We ran HSE06 on antimony at the silicon position (Sb_Si) in β-Si₃N₄ (charge 0, spin 1/2, about Cs symmetry, nucleus: N with 3 Si at 1.75 Å, 2.92 Å from the atom with the most spin) (remark: this charge is never the stable one) and found that its ¹⁴N isotropic hyperfine coupling constant is 7.30 MHz, its ¹⁴N anisotropic hyperfine constant b (A∥ = a + 2b) is 1.59 MHz, its e²Qq/h (¹⁴N) is -2.12 MHz, its nuclear quadrupole coupling asymmetry η is 0.05, its Voronoi spin population of the atom is 0.045 electrons and its integrated s spin density inside the atomic PAW sphere is 0.003 electrons.